Compound, Symmetry, Case, Functional, Result
ordered In0.5Ga0.5As0.25P0.5Sb0.25, P2, at 0.5 GPa, PBEsol, minimum optical phonon frequency ω_min at the Γ point (imaginary modes negative) 50.63 cm^-1
Al1 Ga1 Hg1 S3 Se1, P1, -2% biaxial strain in the (010) plane, PBEsol, minimum optical phonon frequency ω_min at the Γ point (imaginary modes negative) 52.75 cm^-1; average ε_∞ 7.072; long-wavelength refractive index n_∞ averaged over polarisation directions 2.659
Ag2 Cs1 F6 Rh1, R-3, -, PBEsol, minimum optical phonon frequency ω_min at the Γ point (imaginary modes negative) 41.16 cm^-1; average ε_∞ 3.299; long-wavelength refractive index n_∞ averaged over polarisation directions 1.816; extraordinary minus ordinary refractive index -0.023
In3GaNAs3, P3m1, -, PBEsol, minimum optical phonon frequency ω_min at the Γ point (imaginary modes negative) 33.60 cm^-1
In2 O5 Sr2, I-42m, on the lattice of Ba2In2O5, PBEsol, minimum optical phonon frequency ω_min at the Γ point (imaginary modes negative) 38.83 cm^-1; average ε_∞ 4.502; long-wavelength refractive index n_∞ averaged over polarisation directions 2.122; extraordinary minus ordinary refractive index -0.023
Mo1 N1, P63/mmc, +2.4% biaxial strain in the (10-10) plane, HSE06, minimum optical phonon frequency ω_min at the Γ point (imaginary modes negative) 105.1 cm^-1
Cu1 Ge1 Hf2, P4/mmm, -, MACE-MPA-0 (machine-learned potential), minimum optical phonon frequency ω_min at the Γ point (imaginary modes negative) 47.30 cm^-1
Ti3MoRu2, P4/mmm, -, PET-OMat-S (machine-learned potential), minimum optical phonon frequency ω_min at the Γ point (imaginary modes negative) 94.57 cm^-1
B1 Mg2 O1 Sc6, Fm-3m, -, PBEsol, minimum optical phonon frequency ω_min at the Γ point (imaginary modes negative) 67.71 cm^-1
Ti3MoSi2, Fmm2, "+2% uniaxial strain along [010], other dimensions held", PBEsol, minimum optical phonon frequency ω_min at the Γ point (imaginary modes negative) 160.5 cm^-1
Se2 Ti3, I4/mmm, -, BEEF-vdW, minimum optical phonon frequency ω_min at the Γ point (imaginary modes negative) 78.96 cm^-1
Hf1 S6 Sn2, R-3, at 1.5 GPa, rVV10, minimum optical phonon frequency ω_min at the Γ point (imaginary modes negative) 15.20 cm^-1
Pt1 Ru1, P4/mmm, +6.75% shear strain between [100] and [001], PET-OMAD-S (machine-learned potential), minimum optical phonon frequency ω_min at the Γ point (imaginary modes negative) 130.0 cm^-1
NiCr, Pmma, -, HSE06, minimum optical phonon frequency ω_min at the Γ point (imaginary modes negative) 117.4 cm^-1
Mg2 Rh1, C2/c, -, HISS, minimum optical phonon frequency ω_min at the Γ point (imaginary modes negative) 72.49 cm^-1
ordered In0.2Ga0.8As0.4Sb0.6, R3m, -0.75% uniaxial strain along [0001], PBEsol, minimum optical phonon frequency ω_min at the Γ point (imaginary modes negative) 31.56 cm^-1